Computed values

Calculations on antisite nitrogen on the silicon sublattice in β-trisilicon tetranitride (P6_3/m) (net magnetization 0 μB (q = +1), 1 μB (q = 0)) with HISS (remark: a lower electronic state was found; such values missed their lab check) yield a relaxation energy in charge state +1, from the equilibrium geometry of charge state 0 of 1.39 eV, a S (q = +1, from the q = 0 geometry) of 19, an effective vibrational energy ħΩ of the charge +1 state along the +1/0 configuration coordinate of 68 meV, a relaxation energy in charge state 0, from the equilibrium geometry of charge state +1 of 3.06 eV, a S (q = 0, from the q = +1 geometry) of 72 and an effective vibrational energy ħΩ of the charge 0 state along the +1/0 configuration coordinate of 40 meV. Calculations on a pseudomorphic Zn overlayer on Ag(110) (2 ML coverage) with r2SCAN+rVV10 (remark: two layers have merged into one denser, buckled layer) yield a work function of 4.34 eV, a shortest adlayer–Ag(substrate) interatomic distance, first adlayer of 2.80 Å, a net Bader charge per atom of the first layer of 0.05 e and a size of the outermost atomic layer's Hirshfeld spin moment, per atom of 0.00 μ_B. With DFT (PBEsol), we obtain for molybdenum substituting for boron in cubic boron monophosphide (net charge -1 e) (remark: from a small supercell, whose images affect the defect strongly) a Mo-P bond length (4 nearest P atoms) of 2.21 Å and a radial force constant kr between Mo and each of its 4 nearest P neighbours of 18.5 eV/Å². With harmonic transition-state theory on optB88-vdW//rev-vdW-DF2, we obtain for the reaction CH2CH(C)C(CCH)CHC* → CH2CHC(CCH)CHC* + C* on Ru(10-15) (remark: the same calculation in rev-vdW-DF2 missed its lab check on barriers) a log10(kf/s⁻¹) at 200 °C of 8.7, a log10(kf/s⁻¹) at 300 °C of 9.5, a log10(kf/s⁻¹) at 400 °C of 10.2 and a log10 of the site-normalized backward rate constant in s⁻¹ at unit coverages, 300 °C of 0.1. Calculations on the MoSi2(10-11) surface reaction Si3H8* → SiH3SiHSiH3* + H* (hexagonal crystal structure, Si-terminated slab) with rev-vdW-DF2 (remark: the saddle is mainly another motion than the bond's breaking) yield a length of the breaking Si-H bond in the transition state of 1.53 Å, a ν_imag of the transition state (magnitude, slab frozen) of 27 cm^-1, a net atomic Bader charges summed over the adsorbate in the transition state of -0.02 e and a ZPE correction to the forward barrier of -0.02 eV. Calculations on a full inhibitor layer of ethanethiol (bound by EtSH → C2H5S* + ½ H2) on clean TiN(100) (1.78 nm² supercell, coverage of 5.0 molecules/nm²) with r2SCAN+rVV10 yield a mean S-Ti bond length to the surface of 2.50 Å, an average Bader charge on each molecule's largest adsorbed fragment of -0.50 e and a change in the cell's dipole moment from the uninhibited surface (positive if its positive end points outward) of -1.35 e Å. Calculations on the gas-phase dissociative electron attachment e⁻ + NiCl2(NHMe2) → NiCl2⁻ + HNMe2 with ωB97M-V//ωB97X-D3(BJ) (remark: not checked against measurements) yield an Eth (thermochemical, 0 K) of -1.54 eV. With r2SCAN meta-GGA, we obtain for W on Hf's site next to interstitial H in HfZrO4 (Pc) (an ordered alloy, in its lowest form at each charge) (remark: the supercell may bias an open shell's anisotropy; not checked against measurements) an algebraically smallest eigenvalue of Pij, the elastic dipole tensor, in the +1 charge state with EF at the valence-band edge (positive if the crystal expands) of -5.2 eV, a median eigenvalue of Pij for q = +1 and EF = Ev (positive = lattice expansion) of 0.3 eV and a largest elastic dipole eigenvalue at charge +1, Fermi energy at the valence-band maximum (positive if the lattice expands) of 2.2 eV.